DFT results

Ba₂Zn₃Ge₅ (Ibam) by r²SCAN -> shear modulus μ 24 GPa, Young's modulus 62 GPa
LaFe₄Al₈ (I4/mmm) by r²SCAN -> formation energy per atom -0.3 eV atom⁻¹
MgIn₂SnAs₄ (I4̄2m), point defect Pb_Mg by r²SCAN+rVV10, against HSE06's band edges -> depth of the donor charge transition level from the CBM 0.01 eV, deepest defect energy level (above the VBM or below the CBM, whichever is closer) 0.36 eV, defect PL peak position 0.41 eV, classical energy barrier to non-radiative capture at the defect 0.28 eV
NbVC₂ (R3̄m) by r²SCAN -> density ρ 6.89 g/cm3, decomposition energy (negative if stable) 86 meV/atom, cohesion energy 7.11 eV atom⁻¹, DOS at the Fermi level 0.40 per eV per atom